Q: What does r²SCAN+rVV10 give for the reaction La-O + HBr → La-Br + H-O of one molecule with one La-O bond in amorphous La2O3 (at one 2.41 Å bond picked as typical, with the attacked La bonded to 6 O, and the leaving O to 4 La at angles of 95°, 98° and 110° to the bond, before the molecule comes) (remark: a learned potential made the glass)?
A: The Bader charge on the attacked La atom is 2.06 e and the Bader charge on the leaving O atom is -1.40 e.